Calculated properties

Formula  Symmetry  Case  Method  Remark  Result
(0001) face of hexagonal-phase La2O3 after hydroxylation, with OH at an areal density of 10.0 nm⁻²  -  surface O atom (bonded to 5 La; 3.3 Å below the adsorbate-free surface's top heavy atom) beside the adsorbed product of the step O-AlCl2* + H2O → O-AlCl(OH)* + HCl (earlier: AlCl3 monomer binds at O-H and loses Cl as HCl), coverage 0.83 per nm²  r2SCAN on r2SCAN+rVV10 geometries  one of several forms of this termination; the surface is metastable, as it has a lower form; the product may have lower forms  ground-state Bader charge of O -1.40 e
(0001) face of beta-Si3N4 carrying 6.0 NH2 sites and 6.0 NH sites per nm²  -  band of the N-H stretch of hydrogen-bonded NH bonded to two Si (one mode per cell) at the reacting site after the step N-H* + B2H6 → N-B2H5* + H2, 1.5 nm² cell  rev-vdW-DF2  such values missed their lab check in r2SCAN+rVV10; the product may have lower forms  harmonic vibrational wavenumber ν̃ 3175 cm^-1
decomposition of surface-bound NHN to surface-bound N2 and hydrogen adatom on Ir(100)  -  -  RPBE//rev-vdW-DF2  not checked against measurements  reaction energy with each species adsorbed separately -0.79 eV
GaN(0001) with an overlayer of Al2O3  -  Al atom (bonded to 1 H at 1.66 Å and 5 O at 1.80 to 2.01 Å; bonded to the added H; 3.6 Å into the amorphous Al2O3 from the interface at the N face (000-1) of GaN) at interstitial H (charge -1; 3.2 Å into the amorphous Al2O3 from the interface at the N face (000-1) of GaN) in a stack  r2SCAN ΔSCF on HSE06 geometries  atoms' shifts narrowly missed their lab check; one small model of the interface; the glass has partly ordered; includes a wider rearrangement of the stack; the frozen core made Al's shifts 12% off in test molecules  ΔBE (Al 2p, same atom, with defect minus without) -0.90 eV
amorphous gallium-zinc oxide (1:2 Ga:Zn)  -  Zn atom (with a share of the trapped electrons; neighbours O at 2.01, 2.04 and 2.08 Å; nearest metal Zn at 2.50 Å; 1.87 Å from the defect) at an O vacancy with one H 3.9 Å away (charge -1; as H on metal; the missing O was bonded to 4 Zn; the metals nearest to the vacant site are Zn at 1.6 Å, Zn at 1.8 Å, Zn at 1.9 Å, Zn at 2.1 Å and Zn at 2.9 Å)  LAK on r2SCAN geometries  such values missed their lab check; a learned potential made the glass; it may ionize in a larger cell; metals trap two of the electrons, and in HSE06 such forms are almost never as stable as charge +1  ⁶⁷Zn quadrupole coupling constant (C_Q) -17.2 MHz; asymmetry parameter η of the electric field gradient tensor 0.88
monoclinic HfO2  P21/c, no. 14  C(O)–W(Hf) complex, charge -2, spin 1, on the O site with 4 Hf at a mean 2.20 Å, about C1 symmetry, nucleus: Hf with 6 O at 2.06 to 2.28 Å and 1 C at 2.17 Å, 3.24 Å from the atom with the most spin  r2SCAN on HSE06 geometries  hardly checked against measurements for such a metal; the isotropic part lacks core polarization  isotropic hyperfine coupling constant of ¹⁷⁷Hf 14.9 MHz; axial part (A∥ − A_iso)/2 of the ¹⁷⁷Hf hyperfine tensor 0.66 MHz
the reaction Cu(P(CH3)3)Cp(g) + 1/2 CH3CH2OH(g) → Cu(s) + CpH(g) + P(CH3)3(g) + 1/2 CH3CHO(g)  -  -  rev-vdW-DF2  this method missed its lab check, putting depositions too far uphill  ΔE_elec of reaction 0.08 eV; Gibbs free energy of reaction at 200 °C and 1 bar partial pressure of each gas -0.67 eV; Gibbs free energy of reaction at 300 °C and 1 bar partial pressure of each gas -0.80 eV; Gibbs free energy of reaction at 400 °C and 1 bar partial pressure of each gas -0.93 eV
ZnInGaO4  R3m, no. 160  S(O) defect, ordered model, (1 Ga + 3 Zn)-coordinated O site, neutral, 1e20 defects/cm³  r2SCAN + T-matrix and Boltzmann transport  this method missed its lab check; the real, disordered material conducts heat much less well  mean phonon-defect scattering rate at 0.5 THz (force-constant perturbation only) 0.0036 ns⁻¹; mean phonon-defect scattering rate at 1.5 THz (force-constant perturbation only) 0.73 ns⁻¹
silicon nitride wet-etch step in which H2O cleaves the Si-N bond of the model cluster Si(NH2)3-NH2 in aqueous solution  -  4 further explicit waters, in pure water, associative path  ωB97M-V/C-PCM//B3LYP-D4  this method missed its lab check; the change with temperature is unreliable; ωB97M-V's Si-N barriers are far below those from measured etch rates  log10 of the pseudo-first-order Eyring rate constant per bond in s⁻¹ at 80 °C in pure water -1.1; log10 of the pseudo-first-order Eyring rate constant per bond in s⁻¹ at 160 °C in pure water -0.3
wurtzite ZnO with 8.33% Li and 8.33% Y on the cation sublattice  -  stress-free, one quasi-random Zn40Li4Y4O48 cell  r2SCAN+rVV10  not checked against measurements  unit-cell parameter a 3.281 Å; lattice constant c 5.142 Å
amorphous indium gallium zinc oxide with an atomic ratio of In:Ga:Zn = 2:1:3  -  O atom (neighbours Zn at 1.98 Å (which has 4 O), In at 2.05 Å (4 O), In at 2.22 Å (6 O); 2.28 Å from the defect) at an O vacancy (charge +2; the missing O was bonded to 3 In and 1 Zn; nearest metals Zn at 2.1 Å, In at 2.2 Å, In at 2.4 Å, In at 2.6 Å and In at 3.5 Å)  r²SCAN  not checked against measurements; a learned potential made the glass; includes a lasting rearrangement of the glass; without the cell's charged background, about 0.2 eV higher per unit of positive charge; with the core hole its sign may differ  initial-state chemical shift of the O 1s binding energy from its mean in the defect-free film 0.64 eV; O 1s binding energy shift in the initial-state approximation, relative to the same atom without the defect 1.00 eV
GaN  P63mc  cleavage through a sheet of Sc on Ga sites in the (10-10) plane, wurtzite structure, 1.51 Sc per nm² or 1 per 4 primitive cells of the plane, neutral cell, cut between atomic planes 1.84 Å apart, with Ga and N outermost on both sides, with Sc on the relaxed surface after cleaving  r²SCAN  -  partial charge on scandium from Bader analysis 1.86 e; minimum Sc-N distance 1.931 Å; vertical position of Sc with respect to the outermost host atom (positive outward) 0.22 Å
amorphous In-Ga-Zn oxide (In:Ga:Zn = 1:4:1)  -  Zn atom (bonded to 5 O; 2.56 Å from the defect) at an O vacancy holding two H (charge +2; as one H on metal and a hydroxyl; the missing O was bonded to 3 Ga and 1 Zn; nearest metals Ga at 1.8 Å, Ga at 2.0 Å, Ga at 2.4 Å, Zn at 2.7 Å and Ga at 3.5 Å)  r²SCAN  not checked against measurements; a learned potential made the glass; without the cell's charged background, about 0.2 eV higher per unit of positive charge; with the core hole its sign may differ  initial-state chemical shift of the Zn 1s binding energy from its mean in the defect-free film -0.09 eV; Zn 1s binding energy shift in the initial-state approximation, relative to the same atom without the defect 0.32 eV
hydroxylated m-ZrO2(001) surface with 7.5 nm⁻² of bridging OH  -  reaction O-Zr(C5H5)(NMe2)2* + H2O → O-Zr(C5H5)(NMe2)(OH)* + HNMe2 (co-reactant's ligand exchange; following O-H* + ZrCp(NMe2)3 → O-Zr(C5H5)(NMe2)2* + HNMe2; the grafted Zr is bonded to two O and one OH of the surface), 1.07 nm² cell  rev-vdW-DF2//r2SCAN+rVV10  not checked against measurements  ΔE_ads of the pre-reaction complex (negative when bound) -0.82 eV; net energy change from isolated reactants to isolated products -0.47 eV; ΔE_rxn (separated reactants → separated products, best site found) -1.22 eV; energy of reaction with all products still adsorbed, relative to the isolated reactants -1.16 eV; ΔE_des (gaseous product) 0.69 eV
wurtzite AlN  P63mc, no. 186  Be(Al)–H(i) complex, charge -1, spin 1/2, about Cs symmetry, nucleus: Al with 4 N at 1.87 to 1.91 Å, 3.86 Å from the atom with the most spin, mean of 2 alike  PBEsol on HSE06 geometries  this charge is never the stable one  ²⁷Al nuclear quadrupole coupling constant (NQCC) -3.13 MHz; spin-up minus spin-down electron count in the atom's Voronoi cell 0.018 electrons
gas-phase RuH2(PF3)4 + OH abstraction product complex before separation into RuH(PF3)4 and H2O  -  doublet  ωB97X-D3(BJ)  -  interatomic distance R(Ru-H) for the bond cleaved during the reaction 4.36 Å; Mayer bond order (MBO) of the Ru–H bond cleaved during the reaction 0.00; O–H distance (bond formed in the reaction) 0.96 Å; O–H Mayer BO (bond made in the reaction) 0.99
magnesium and tungsten co-doped zinc blende AlN, 12.5 at.% Mg and 4.17 at.% W on the cation sublattice  -  stress-free, one quasi-random Al40Mg6W2N48 cell  r2SCAN+rVV10  -  average AIM (Bader) charge of Al 2.49 e; average AIM (Bader) charge of Mg 1.69 e; average AIM (Bader) charge of W 2.48 e; average AIM (Bader) charge of N -2.39 e
thermal ALD of TiN on N/Ti-terminated TiN(100) from Ti(N(CH3)2)2Cl2, then (CH3)2NNH2  -  doses: 10 Pa for 2 s then 100 Pa for 10 s, with 5 s purges  a mean-field microkinetic model on rev-vdW-DF2 (worse than guessing on published processes)  this model missed its lab check; the model lacks some of a nitride's states, so a lack of growth may be false; growth from the precursor alone may be false; the model has no sink for the precursor's carbon, so any that stays limits growth; whether it grows is reversed if a metal atom can join or leave the film with one halogen; unlimited, CVD-like growth from an endless supply of gas, with solid C favoured  net N GPC at 400 °C 0.15 atoms/nm²; net Ti GPC at 400 °C 0.15 atoms/nm²
the reaction Mo(CH2CHCHCH2)3* → Mo(CH2CHCHCH2)2(CH2CHCCH2)* + H* on Mo(110)  -  -  harmonic transition-state theory on r2SCAN+rVV10//rev-vdW-DF2  the same calculation in rev-vdW-DF2 missed its lab check on barriers; the barrier may be far too high, as the path may not begin at the reactant's lowest pose  lg(k_fwd/s⁻¹) at 200 °C 4.8; lg(k_fwd/s⁻¹) at 300 °C 6.4; lg(k_fwd/s⁻¹) at 400 °C 7.6
α-quartz SiO2  -  Ga(Si)–S(O) complex, charge 0, spin 1/2, about C1 symmetry, nucleus: S with 1 Si at 2.12 Å and 1 Ga at 2.34 Å, part of the defect and with the most spin  PBEsol on HSE06 geometries  -  ³³S quadrupolar coupling constant CQ -30.4 MHz; spin-up minus spin-down electron count in the atom's Voronoi cell 0.736 electrons
solid Al2Co(acac)4(OiPr)4  -  molecular crystal, space group C2/c, 2 formula units per primitive cell  rev-vdW-DF2  -  mean Al-O bond length 1.899 Å; mean Co-O bond length 1.952 Å; shortest intermolecular hydrogen–hydrogen contact distance 2.12 Å; shortest intermolecular carbon–carbon contact distance 3.36 Å; minimum intermolecular C–H distance 2.80 Å
HCO adsorbed on Ni-terminated δ-Ni2Si(100) (axes b < a < c) precovered with 15.3 Si per nm²  -  1.05 nm² cell  RPBE//rev-vdW-DF2  the same calculation in rev-vdW-DF2 missed its lab check on clean surfaces  formation energy (gas-phase references: CH4, H2O, H2) 1.66 eV; adsorption energy difference from the bare surface (positive if weaker) -0.34 eV
gaseous SiF2(OtBu)  -  name: (tert-butoxo)difluorosilicon  binary-encounter-Bethe (BEB) theory on G0W0 levels//ωB97X-D3(BJ)  this method missed its lab check  maximum total electron ionization cross section σ_max 17.2 Å²
SiH2I2 adsorbed on Si-terminated PtSi(011) (axes b < a < c) precovered with 17.7 Pt per nm²  -  1.58 nm² cell  RPBE//rev-vdW-DF2  the same calculation in rev-vdW-DF2 missed its lab check on clean surfaces; an adsorbed state may be short-lived; it may split as it lands  binding energy to the surface (negative if bound) -0.01 eV; adsorption energy difference from the bare surface (positive if weaker) -0.30 eV